Computed values

With r2SCAN+rVV10, we obtain for B3 C16 Cu1 N16 Zn2 in Cm a modulus of rigidity (G) of 8 GPa and an E-modulus of 22 GPa.

With r2SCAN+U, we obtain for O32 Si1 Sr16 V7 in P1̄ a modulus of rigidity (G) of 78 GPa and an E-modulus of 197 GPa.

With r2SCAN+rVV10, we obtain for In2 Te6 Zr3 in C2/m a modulus of rigidity (G) of 24 GPa and an E-modulus of 59 GPa.

Calculations on Cu2 Rb1 Sb2 in C2/m with r2SCAN yield a modulus of rigidity (G) of 17 GPa and an E-modulus of 44 GPa.

With r2SCAN+rVV10, we obtain for YSb3Se6 in P21/m a modulus of rigidity (G) of 14 GPa and an E-modulus of 36 GPa.

Calculations on Ag2 Mg3 in I4/mmm with r2SCAN+rVV10 yield a modulus of rigidity (G) of 32 GPa and an E-modulus of 81 GPa.

Calculations on Ge3 Mg2 O8 in P4₃32 with r2SCAN yield a modulus of rigidity (G) of 63 GPa and an E-modulus of 167 GPa.

Calculations on Li1 Sb1 Se2 in C2/c with r2SCAN+rVV10 yield a modulus of rigidity (G) of 17 GPa and an E-modulus of 41 GPa.

With r2SCAN, we obtain for Ag4 Mg1 Sc3 in R3̄m a modulus of rigidity (G) of 37 GPa and an E-modulus of 97 GPa.

With r2SCAN, we obtain for Eu3InO in Pm-3m a modulus of rigidity (G) of 30 GPa and an E-modulus of 75 GPa.

Calculations on CuAl2-type FeGe₂ with r2SCAN yield a modulus of rigidity (G) of 88 GPa and an E-modulus of 212 GPa.

With r2SCAN+rVV10, we obtain for Bi2 Cs1 Tl4 in Cmmm a modulus of rigidity (G) of 7 GPa and an E-modulus of 19 GPa.

Calculations on B2 Hf3 Ir5 in P4/mbm with PBEsol yield a modulus of rigidity (G) of 134 GPa and an E-modulus of 345 GPa.

Calculations on Al1 Ca2 Zn16 in R3m with r2SCAN yield a modulus of rigidity (G) of 52 GPa and an E-modulus of 129 GPa.

Calculations on C4 Ga1 V8 in C2/m with LDA yield a modulus of rigidity (G) of 92 GPa and an E-modulus of 243 GPa.

With r2SCAN, we obtain for Ru2 Si1 Y2 in C2/c a modulus of rigidity (G) of 28 GPa and an E-modulus of 79 GPa.

With r2SCAN, we obtain for Ge4 Tm2 V3 in Pnma a modulus of rigidity (G) of 83 GPa and an E-modulus of 197 GPa.

With r2SCAN+rVV10, we obtain for Pd2 Te2 Y5 in Cmce a modulus of rigidity (G) of 23 GPa and an E-modulus of 63 GPa.

With r2SCAN+rVV10, we obtain for Ag2 Cu1 Sr3 in Cmcm a modulus of rigidity (G) of 16 GPa and an E-modulus of 41 GPa.

With r2SCAN, we obtain for Lu1 O3 Y1 in Pnma a modulus of rigidity (G) of 73 GPa and an E-modulus of 190 GPa.

Calculations on Ba1 Pt1 in P6₃/mmc with r2SCAN+rVV10 yield a modulus of rigidity (G) of 20 GPa and an E-modulus of 53 GPa.

With r2SCAN, we obtain for Rh1 Ta1 in P4/mmm a modulus of rigidity (G) of 88 GPa and an E-modulus of 238 GPa.

With r2SCAN+U+rVV10, we obtain for Ni1 O4 W1 in P2/c a modulus of rigidity (G) of 78 GPa and an E-modulus of 204 GPa.

With r2SCAN+rVV10, we obtain for In3 Mg1 Pd1 in P2₁/c a modulus of rigidity (G) of 21 GPa and an E-modulus of 58 GPa.